zinc blende InP, carbon–carbon complex (C_P–C_P), charge +2, Cs symmetry, atom: the other of the defect's two C, with 1 C and 1 In as neighbours; r²SCAN; valence angle ∠(C–C–In): 155 °